Computed values

We ran r²SCAN on IrCo2Ni (space group I-4m2) and found that its a-axis length is 3.642 angstrom and its unit-cell parameter c is 7.142 angstrom.